Calculated properties

crystal & system & functional & remark & near-Fermi-level density of states (DOS, window half-width ≈ 0.2 eV) [states/eV per atom] \\
\hline
TiRuRhZn & (110) thin film, about 8 Å thick, with Ni for the outermost Rh & r²SCAN & doubtful & 0.611 \\